Computed values

Compound  Symmetry  Theory  Absorption of a small sphere in water (400 to 700 nm) [μm²/μm³]  Absorption of a small sphere in water (700 to 1350 nm) [μm²/μm³]
Ga3Au3La  Pmmn  r²SCAN  15  4.4
Pd4CuAg4  I4/mmm  r²SCAN  22  5.8
Ca4SbAs2  I-42d  r2SCAN+rVV10  5.1  14
Sn2Pt9Ge  P4/mmm  r²SCAN  8.2  2.1
La4P3  R-3m  r2SCAN+rVV10  12  11
InAuMgSc  F-43m  r²SCAN  15  7.0
TaBi6O12  R-3  r²SCAN  1.6  4.1
InRhNiSc  F-43m  r²SCAN  17  7.3
PdCu2K3Br9  P-3m1  r2SCAN+U+rVV10  30  19
Ga3Ir2Ba3  Cmcm  r²SCAN  20  6.6
SrZnGa2Al  I-4m2  r²SCAN  11  6.3
CuNi2Mg2  P4/mbm  r²SCAN  15  5.8
Nb2Rh2In  P4/mbm  r²SCAN  10  3.4
Zn2PtBaP  I4mm  r²SCAN  14  10
Zn3Ga  I4/mmm  r²SCAN  5.6  0.47
Sn4Zn3ScSr2  P-4m2  r²SCAN  14  6.0